Al2CuMg in Cmcm was studied in HSE (remark: not checked against measurements), where its Fermi surface area (both spin channels included) equals 25.1 Å⁻², its average carrier speed at the Fermi level equals 11.8 ×10⁵ m/s and its g(EF), electronic density of states per atom at the Fermi level equals 0.237 states/(eV atom).
B2 AuCd in Pm-3m was studied in r²SCAN (remark: not checked against measurements; the lattice has imaginary phonons at 295 K in one or more functionals), where its Fermi surface area (both spin channels included) equals 32.9 Å⁻², its average carrier speed at the Fermi level equals 15.9 ×10⁵ m/s and its g(EF), electronic density of states per atom at the Fermi level equals 0.243 states/(eV atom).
Within HSE, ordered Mg0.5Cd0.5Ag in Fm-3m (remark: not checked against measurements) is found to have a Fermi surface area (both spin channels included) of 32.8 Å⁻², an average carrier speed at the Fermi level of 16.0 ×10⁵ m/s and a g(EF), electronic density of states per atom at the Fermi level of 0.237 states/(eV atom).
half-Heusler MgNiBi in F-43m was studied in LAK (remark: not checked against measurements), where its Fermi surface area (both spin channels included) equals 27.3 Å⁻², its average carrier speed at the Fermi level equals 7.34 ×10⁵ m/s and its g(EF), electronic density of states per atom at the Fermi level equals 0.477 states/(eV atom).
Within TASK, L12 ZrIr3 in Pm-3m (remark: not checked against measurements) is found to have a Fermi surface area (both spin channels included) of 36.8 Å⁻², an average carrier speed at the Fermi level of 7.08 ×10⁵ m/s and a g(EF), electronic density of states per atom at the Fermi level of 0.570 states/(eV atom).
BLuNi4 in P6/mmm was studied in GGA-PBEsol (remark: not checked against measurements), where its Fermi surface area (both spin channels included) equals 20.8 Å⁻², its average carrier speed at the Fermi level equals 4.25 ×10⁵ m/s and its g(EF), electronic density of states per atom at the Fermi level equals 0.383 states/(eV atom).
Within r2SCAN + SOC, L12 Rh3Ti (remark: not checked against measurements) is found to have a Fermi surface area (both spin channels included) of 42.8 Å⁻², an average carrier speed at the Fermi level of 5.46 ×10⁵ m/s and a g(EF), electronic density of states per atom at the Fermi level of 0.826 states/(eV atom).
delta-Ga3Ni5 (with the a axis shorter than b) was studied in RPBE (remark: not checked against measurements), where its Fermi surface area (both spin channels included) equals 22.8 Å⁻², its average carrier speed at the Fermi level equals 4.01 ×10⁵ m/s and its g(EF), electronic density of states per atom at the Fermi level equals 0.550 states/(eV atom).
Within r2SCAN + SOC, GaLi2Rh in F-43m (remark: not checked against measurements) is found to have a Fermi surface area (both spin channels included) of 31.9 Å⁻², an average carrier speed at the Fermi level of 8.63 ×10⁵ m/s and a g(EF), electronic density of states per atom at the Fermi level of 0.309 states/(eV atom).
Within GGA-PBEsol, rutile-type IrO2 (remark: not checked against measurements) is found to have a Fermi surface area (both spin channels included) of 25.8 Å⁻², an average carrier speed at the Fermi level of 3.77 ×10⁵ m/s and a g(EF), electronic density of states per atom at the Fermi level of 0.465 states/(eV atom).
hcp Mg in P6_3/mmc was studied in HSE (remark: not checked against measurements), where its Fermi surface area (both spin channels included) equals 29.9 Å⁻², its average carrier speed at the Fermi level equals 12.7 ×10⁵ m/s and its g(EF), electronic density of states per atom at the Fermi level equals 0.356 states/(eV atom).
InPd in Pm-3m was studied in r²SCAN (remark: not checked against measurements), where its Fermi surface area (both spin channels included) equals 33.8 Å⁻², its average carrier speed at the Fermi level equals 11.9 ×10⁵ m/s and its g(EF), electronic density of states per atom at the Fermi level equals 0.307 states/(eV atom).
B27-BTi was studied in r2SCAN + SOC (remark: not checked against measurements), where its Fermi surface area (both spin channels included) equals 29.1 Å⁻², its average carrier speed at the Fermi level equals 4.30 ×10⁵ m/s and its g(EF), electronic density of states per atom at the Fermi level equals 0.455 states/(eV atom).
Pt5AgSi in P4/mmm was studied in HSE (remark: not checked against measurements), where its Fermi surface area (both spin channels included) equals 34.8 Å⁻², its average carrier speed at the Fermi level equals 7.66 ×10⁵ m/s and its g(EF), electronic density of states per atom at the Fermi level equals 0.540 states/(eV atom).
Cu2La in P6/mmm was studied in LAK (remark: not checked against measurements), where its Fermi surface area (both spin channels included) equals 26.8 Å⁻², its average carrier speed at the Fermi level equals 6.40 ×10⁵ m/s and its g(EF), electronic density of states per atom at the Fermi level equals 0.562 states/(eV atom).
Within GGA-PBEsol, CHf2Pb in P6_3/mmc (remark: not checked against measurements) is found to have a Fermi surface area (both spin channels included) of 23.0 Å⁻², an average carrier speed at the Fermi level of 7.22 ×10⁵ m/s and a g(EF), electronic density of states per atom at the Fermi level of 0.385 states/(eV atom).